With r²SCAN, we obtain for an O atom (bonded to 2 Ga and 1 Zn; 3.11 Å from the defect) at interstitial H (charge -1; as a hydroxyl; nearest metals Ga at 2.4 Å, Zn at 2.5 Å, Ga at 2.5 Å, Zn at 2.7 Å and Zn at 2.8 Å) in amorphous InGaZnO4 generated with a cooling rate of 3 K/ps (remark: such values missed their lab check; a learned potential made the glass; it may ionize in a larger cell; metals trap two of the electrons, and in HSE06 such forms are almost never as stable as charge +1; includes a lasting rearrangement of the glass) a ¹⁷O quadrupole coupling C_Q (eQV_zz/h) of 4.91 MHz and a quadrupolar asymmetry parameter η_Q of 0.24.